Calculated properties

AsSe2 (space group C2/m) was studied in r2SCAN+rVV10, where its exfoliation energy equals 19.9 meV Å⁻², its energy cost per atom of exfoliating a layer equals 96 meV atom⁻¹, its single-layer ionisation potential equals 5.16 eV and its electron affinity (EA) of a single layer equals 4.11 eV.